{"compound": "Ca-Ni-Cd compound CaNi2Cd", "space_group": "R-3m, #166", "method": "DFT (PBEsol)", "density of states within about 0.2 eV of the Fermi level [states/eV per atom]": 0.530, "mean Fermi velocity [10⁵ m/s]": 4.977, "shear modulus (Hill average) [GPa]": 26.94, "Young's modulus (Hill average) [GPa]": 70.65, "elastic constant C11 [GPa]": 156.9, "elastic constant C12 [GPa]": 88.96}